Simulation summary

Compound; Space group; Theory; Remark; Energy of mixing from Hf3N and Hf3C in the P6322 structure [meV/atom]
Hf6CN; P312; DFT-LDA; doubtful: it includes the strain energy of another functional's geometry; -1.433